First-principles data

GaAs (F-43m) with Hg on 6.25% of the Ga sites (1.4×10²¹ cm⁻³), periodic array of neutral dopants, at the undoped r2SCAN lattice, no spin-orbit coupling | LAK on r2SCAN geometries (remark: the same calculation in HSE06 missed its lab check) | calculated bandgap shift of the undoped host with the same number of holes and a uniform compensating background: 0.001 eV | optical bandgap increase of the undoped host with as many holes in a homogeneous neutralizing background: 0.626 eV | optical effective mass m*_opt of the dopant-free host with as many holes and a uniform neutralizing background: 0.456 m_0 | unscreened plasma frequency ħω_p (undoped host, same hole density, compensating jellium): 2.04 eV
heavily doped GaSb (F-43m) with 3.12% substitution of Ga by Be ([Be] = 5.5×10²⁰ cm⁻³), ordered doping with neutral centers, lattice parameters constrained to undoped r2SCAN+rVV10 values, excluding spin-orbit coupling | DFT (r2SCAN) (remark: the same calculation in HSE06 missed its lab check) | calculated bandgap shift of the undoped host with the same number of holes and a uniform compensating background: 0.001 eV | optical bandgap increase of the undoped host with as many holes in a homogeneous neutralizing background: 0.487 eV | optical effective mass m*_opt of the dopant-free host with as many holes and a uniform neutralizing background: 0.321 m_0 | unscreened plasma frequency ħω_p (undoped host, same hole density, compensating jellium): 1.54 eV
BP (F-43m) with S on 1.56% of the P sites (6.7×10²⁰ cm⁻³), periodic array of neutral dopants, at the undoped r2SCAN lattice, no spin-orbit coupling | LAK on r2SCAN geometries (remark: the same calculation in HSE06 missed its lab check) | calculated ΔEg (undoped host, same electron density, jellium background): -0.005 eV | Drude effective mass of the pure host with as many conduction electrons on a homogeneous positive background: 0.378 m_0 | bare plasma frequency ωp of the dopant-free host with equally many electrons in jellium: 1.56 eV
InAs (F-43m) with Sn on 6.25% of the As sites (1.1×10²¹ cm⁻³), periodic array of neutral dopants, at the undoped r2SCAN+rVV10 lattice, no spin-orbit coupling | LAK on r2SCAN geometries (remark: the same calculation in HSE06 missed its lab check) | calculated bandgap shift of the undoped host with the same number of holes and a uniform compensating background: 0.009 eV | optical bandgap increase of the undoped host with as many holes in a homogeneous neutralizing background: 0.541 eV | optical effective mass m*_opt of the dopant-free host with as many holes and a uniform neutralizing background: 0.521 m_0 | unscreened plasma frequency ħω_p (undoped host, same hole density, compensating jellium): 1.72 eV
P-4m2 Si3Ge with 2.5×10²⁰ Ga atoms/cm³ occupying 0.694% of the Si positions, ordered alloy, neutral dopant supercell, mm2 site bonded to 2 Si and 2 Ge, cell not relaxed after doping (undoped r2SCAN lattice), no spin-orbit | TASK on r2SCAN geometries (remark: the same calculation in HSE06 missed its lab check; another form is close in energy, and other methods may prefer it) | calculated bandgap shift of the undoped host with the same number of holes and a uniform compensating background: 0.006 eV | optical effective mass m*_opt of the dopant-free host with as many holes and a uniform neutralizing background: 0.287 m_0 | unscreened plasma frequency ħω_p (undoped host, same hole density, compensating jellium): 1.10 eV
InAlP2 (P-4m2) with Si on 12.5% of the In sites (1.4×10²¹ cm⁻³), ordered alloy, periodic array of neutral dopants, at the undoped r2SCAN lattice, no spin-orbit coupling | DFT (r2SCAN) (remark: the same calculation in HSE06 missed its lab check) | calculated ΔEg (undoped host, same electron density, jellium background): -0.021 eV
GaSb (F-43m) with Cd on 6.25% of the Ga sites (1.1×10²¹ cm⁻³), periodic array of neutral dopants, at the undoped r2SCAN+rVV10 lattice, no spin-orbit coupling | TASK on r2SCAN geometries (remark: the same calculation in HSE06 missed its lab check) | calculated bandgap shift of the undoped host with the same number of holes and a uniform compensating background: 0.002 eV | optical bandgap increase of the undoped host with as many holes in a homogeneous neutralizing background: 0.732 eV | optical effective mass m*_opt of the dopant-free host with as many holes and a uniform neutralizing background: 0.336 m_0 | unscreened plasma frequency ħω_p (undoped host, same hole density, compensating jellium): 2.12 eV
AlAs (F-43m) with Cd on 3.12% of the Al sites (6.8×10²⁰ cm⁻³), periodic array of neutral dopants, at the undoped r2SCAN lattice, no spin-orbit coupling | HSE06 on r2SCAN geometries (remark: this method missed its lab check) | calculated bandgap shift of the undoped host with the same number of holes and a uniform compensating background: 0.004 eV | optical effective mass m*_opt of the dopant-free host with as many holes and a uniform neutralizing background: 0.529 m_0 | unscreened plasma frequency ħω_p (undoped host, same hole density, compensating jellium): 1.33 eV
γ-InSe (R3m) with Cl on 2% of the Se sites (3.4×10²⁰ cm⁻³), bulk layered crystal, periodic array of neutral dopants, site beside 3 In (in its layer's upper half, along z), at the undoped r2SCAN+rVV10 lattice, no spin-orbit coupling | LAK on r2SCAN+rVV10 geometries (remark: the same calculation in HSE06 missed its lab check) | calculated ΔEg (undoped host, same electron density, jellium background): 0.000 eV
Si-substituted InN (P63mc, In-site dopant fraction 6.25%, dopant concentration 2.0×10²¹ cm⁻³), periodic neutral impurities, r2SCAN lattice of the undoped host, spin-orbit coupling neglected | TASK on r2SCAN geometries (remark: the same calculation in HSE06 missed its lab check) | calculated ΔEg (undoped host, same electron density, jellium background): -0.103 eV | optical bandgap increase of the undoped host with as many excess electrons in a homogeneous neutralizing background: 2.265 eV | Drude effective mass of the pure host with as many conduction electrons on a homogeneous positive background: 0.525 m_0 | bare plasma frequency ωp of the dopant-free host with equally many electrons in jellium: 2.29 eV
MgZnO2 in space group Pmc2₁ doped to 2.6×10²¹ cm⁻³ with In on the Zn sublattice (12.5% of sites), ordered alloy, periodically repeated neutral dopants, lattice constants fixed at the undoped r2SCAN values, no SOC | TASK on r2SCAN geometries (remark: the same calculation in HSE06 missed its lab check) | calculated ΔEg (undoped host, same electron density, jellium background): -0.184 eV | optical bandgap increase of the undoped host with as many excess electrons in a homogeneous neutralizing background: 1.350 eV | Drude effective mass of the pure host with as many conduction electrons on a homogeneous positive background: 0.593 m_0 | bare plasma frequency ωp of the dopant-free host with equally many electrons in jellium: 2.48 eV
heavily doped AlAs (F-43m) with 1.56% substitution of Al by Si ([Si] = 3.4×10²⁰ cm⁻³), periodic neutral impurities, r2SCAN lattice of the undoped host, spin-orbit coupling neglected | HSE06 on r2SCAN geometries (remark: this method missed its lab check) | calculated ΔEg (undoped host, same electron density, jellium background): -0.023 eV | Drude effective mass of the pure host with as many conduction electrons on a homogeneous positive background: 0.362 m_0 | bare plasma frequency ωp of the dopant-free host with equally many electrons in jellium: 1.14 eV